| Compound | Space group | Functional | Volume [Å³/atom] |
|---|---|---|---|
| tetragonal Al2Ni | I4/mmm, no. 139 | r2SCAN+rVV10 | 13.0 |